gaseous SnH
functional: ωB97M-V//PBE0-D3(BJ)
remark: spin-orbit coupling is treated only roughly
ground-state spin multiplicity: 2

OH-terminated amorphous SiO2 (4.1 OH nm⁻²), reaction O-H* + MoO2Cl2 → O-MoO2Cl* + HCl at a full inhibitor layer of pinacolborane (bound by HBpin + H* → BC6H12O2* + H2; 2.8 per nm²), less one molecule per cell,, 1.45 nm² surface unit cell, gas-phase pressure of 10 Pa
functional: transition-state theory on rev-vdW-DF2//r2SCAN+rVV10
remark: not checked against measurements; one patch of a glass that a learned potential made; the slab has a lower form; with estimated vibrations
log10 of the net rate per site in s⁻¹, ignoring competing reactions (250 °C): -2.4
log10 of the net rate per site in s⁻¹, ignoring competing reactions (400 °C): -2.1
log10 of the net rate per site in s⁻¹, ignoring competing reactions (550 °C): -1.8

Si(100)-(2×1) with every dimer capped by one NH2 and one H, the NH2 groups aligned on one side of the row, N atom (in C9H24HfN3; bonded to 2 C and Hf; one of 3 alike) of the adsorbed product of the step N-H* + Hf(NEtMe)4 → N-Hf(NEtMe)3* + HNEtMe, adsorbate coverage of 0.85 per nm²
functional: r2SCAN ΔSCF on r2SCAN+rVV10 geometries
remark: not checked against measurements; the product may have lower forms
core-level N 1s binding-energy shift (relative to N bonded to 2 C and Hf in gaseous Hf(NEtMe)4): -1.30 eV
initial-state part of the N 1s shift (relative to N bonded to 2 C and Hf in gaseous Hf(NEtMe)4): -0.17 eV
final-state (screening) part of the N 1s shift (relative to N bonded to 2 C and Hf in gaseous Hf(NEtMe)4): -1.13 eV

WSF2⁻ formation by electron attachment to gas-phase WSF3 with loss of a neutral fluorine atom
functional: CCSD(T)//ωB97X-D3(BJ)
remark: not checked against measurements; some of this molecule's thresholds have a large triples correction
thermochemical threshold energy at 0 K: 3.11 eV

baddeleyite-type hafnium oxide, Fe in an interstitial position, charge 0, spin 1, about C1 symmetry, nucleus: O with 1 Fe at 2.04 Å and 4 Hf at 2.16 to 2.32 Å, 2.04 Å from the atom with the most spin
functional: HSE06
principal ¹⁷O hyperfine value (smallest in size): -9.59 MHz
principal ¹⁷O hyperfine value (middle in size): -9.82 MHz
principal ¹⁷O hyperfine value (largest in size): -12.2 MHz
core-polarization part of the isotropic ¹⁷O hyperfine coupling: 0.55 MHz

an O vacancy with added N near the interface of amorphous Al2O3 on amorphous InGaZnO4, 0.6 Å into the amorphous Al2O3 from interface 1
functional: HISS
remark: one site in one model; a lower structure may be missing; not checked against measurements
binding energy (positive if bound) relative to a free N atom (Fermi level at the CBM of amorphous InGaZnO4): 4.75 eV

OH-terminated amorphous Al2O3 (7.2 OH nm⁻²), reaction CF3COOH → C2O2F3* + H*, surface cell area 1.11 nm²
functional: optB88-vdW//r2SCAN+rVV10
remark: not checked against measurements; one patch of a glass that a learned potential made; the slab has a lower form
reaction energy (from the separated reactants to the adsorbed products, with the surface annealed): -1.72 eV

non-crystalline In–Ga–Zn oxide with [In]:[Ga]:[Zn] = 3:2:1, O atom (bonded to 2 In and 2 Ga at 1.86 to 2.45 Å), quenched structure 1, no defects
functional: LAK on r2SCAN geometries
remark: such values missed their lab check; a learned potential made the glass
quadrupole coupling C_Q of ¹⁷O: -2.65 MHz

InGaZnO4 (amorphous), Ga atom (bonded to 5 O; 3.98 Å from the defect) at interstitial H (charge -1; as H on metal; nearest metals Zn at 1.6 Å, In at 1.9 Å, Zn at 2.6 Å, Ga at 3.0 Å and In at 3.3 Å)
functional: LAK on r2SCAN geometries
remark: such values missed their lab check; a learned potential made the glass; usually not the lowest form at this charge; the sign means little, as η is near 1
quadrupole coupling C_Q of ⁷¹Ga: -13.3 MHz

dissociation of adsorbed CH2CCHCC into adsorbed CHCCHCC and H on the Al/Rh-terminated RhAl(110) surface
functional: rev-vdW-DF2
remark: this method missed its lab check
activation barrier from the adsorbed reactant: 0.59 eV

gas-phase reaction HfCl3(NHiPr) → HfHCl3 + HN=CMe2
functional: PBE0-D3(BJ)
magnitude of the transition state's imaginary frequency: 204 cm-1
C-H distance in the transition state (breaking bond): 1.932 Å
Hf-N distance in the transition state (breaking bond): 2.236 Å
Hf-H distance in the transition state (forming bond): 1.869 Å

BeO in P63mc, slip by 1/3[-12-10] on (10-10), between atomic planes 1.51 Å apart, under 3% compressive strain along the plane's normal, counting the work against that constant stress
functional: LDA on r2SCAN geometries
remark: not checked against measurements
unstable stacking fault energy (also relaxed sideways): 3076 mJ/m²

single Ag atom on free-standing monolayer 1H-MoS2 with a single Mo vacancy
functional: RPBE on r2SCAN+rVV10 geometries
remark: not checked against measurements; leaving the opening costs more
barrier to pass through the sheet from where it lands: 0.03 eV

the reaction Mo((CH3)3CN)2Cl2* + SiH3* → Mo((CH3)3CN)2Cl* + SiH3Cl* on Mo(110)
functional: rev-vdW-DF2
remark: this method missed its lab check; only an estimate, as no saddle converged; the top lies below the separated reactants or products
activation barrier from the separately adsorbed reactants: 0.77 eV

reaction GeFI2(g) → GeFI(g) + I(g)
functional: r2SCAN-D4//ωB97X-D3(BJ)
remark: not checked against measurements
bond dissociation energy at 0 K: 1.06 eV

Ga2O3 (amorphous), H that isn't a hydroxyl's at an O vacancy holding one H (charge 0; with one electron trapped on metals)
functional: LAK on r2SCAN geometries
remark: not checked against measurements; a learned potential made the glass; such forms are almost never the stable ones; some sites may ionize in a larger cell
isotropic ¹H hyperfine coupling (mean over 23 sites): 68 MHz
isotropic ¹H hyperfine coupling (lowest of 23 sites): -59 MHz
isotropic ¹H hyperfine coupling (highest of 23 sites): 303 MHz
scatter (1σ) of the isotropic ¹H hyperfine coupling (over 23 sites): 88 MHz
isotropic ¹H hyperfine coupling (mean over the 7 sites where it's bonded to 1 Ga): 110 MHz
isotropic ¹H hyperfine coupling (mean over the 13 sites where it's bonded to 2 Ga): 42 MHz

hcp Ru(0001) / 1 atomic plane of rock-salt TiN(001) / hcp Ru(0001) junction, layers named in order from the bottom, domain matching 16:11:16 in surface cells, strain within 2.1%, close-packed rows offset in azimuth by 4° then 4° relative to the preceding layer
functional: r2SCAN
remark: an idealized interface; a layer is distorted or partly rebuilt; a lower structure may exist
interlayer spacing (between the TiN and the upper Ru): 2.36 Å
shortest N-Ru distance (between the TiN and the upper Ru): 1.99 Å
shortest Ti-Ru distance (between the TiN and the upper Ru): 2.50 Å

CNH adsorbed on Si-terminated C49-TiSi2(021) (axes a < c < b)
functional: rev-vdW-DF2
net Bader charge on the adsorbate: -1.85 e
work function change on adsorption (one adsorbate per 1.36 nm²): -0.27 eV
highest harmonic wavenumber of the adsorbate: 3370 cm-1

bare ruthenium(0001), 1-octanethiol adsorbed, surface cell area 1.57 nm²
functional: RPBE//r2SCAN+rVV10
remark: not checked against measurements; crowded by its periodic images
molecular adsorption energy (negative if bound): 0.02 eV

zincite (zinc oxide), P-for-O substitution, charge 0, spin 1/2, about C1 symmetry, nucleus: Zn with 3 O at 1.95 to 1.98 Å and 1 P at 2.29 Å, 2.29 Å from the atom with the most spin
functional: PBEsol on HSE06 geometries
quadrupole coupling eQVzz/h of ⁶⁷Zn: 14.6 MHz
net spin on the atom (in its Voronoi cell): 0.052 electrons

an isolated pair of neutral Fe and Mo atoms, lowest electronic state found, spin-unrestricted
functional: scalar-relativistic r2SCAN
remark: spin-contaminated, so the true ground state's may differ
net number of unpaired spins (1.1 Å apart): 0.00
net number of unpaired spins (1.2 Å apart): 2
net number of unpaired spins (1.3 Å apart): 2
net number of unpaired spins (1.4 Å apart): 2
net number of unpaired spins (1.8 Å apart): 2
net number of unpaired spins (2 Å apart): 2

(NH2 + H)/AlN(10-10) at full coverage (one NH2 atop each surface Al, one H atop each surface N), band of the antisymmetric C-H stretch of CH3 bonded to N (the lower in wavenumber of 2 such; one mode per cell) at the reacting site after the step N-H* + Hf(NEtMe)4 → N-Hf(NEtMe)3* + HNEtMe, 0.9 nm² surface cell
functional: PBEsol
remark: the product may have lower forms
mean length of the stretching bonds: 1.114 Å

gas-phase reaction AlCl3(NCMe) → AlCl3 + MeCN, NCMe: acetonitrile
functional: r2SCAN-D4//PBE0-D3(BJ)
remark: this method missed its lab check
bond dissociation enthalpy at 298 K: 122.8 kJ/mol

H-covered Si0.5Ge0.5(100)-(2×1) in which both atoms of every dimer carry one H each, reaction PH3 → PH2* + H* (opening one of the surface's Si-Ge bonds), 1.22 nm² surface unit cell, gas-phase pressure of 10 Pa
functional: transition-state theory on HSE06-D3(BJ)//r2SCAN+rVV10
remark: r2SCAN+rVV10 missed its lab check on sticking probabilities; one random arrangement of the alloy; the product can fall back, so it assumes a further step that takes 1 s
log10 of the net rate per site in s⁻¹, ignoring competing reactions (150 °C): -14.2
log10 of the net rate per site in s⁻¹, ignoring competing reactions (250 °C): -11.3
log10 of the net rate per site in s⁻¹, ignoring competing reactions (350 °C): -9.4
log10 of the net rate per site in s⁻¹, ignoring competing reactions (450 °C): -9.1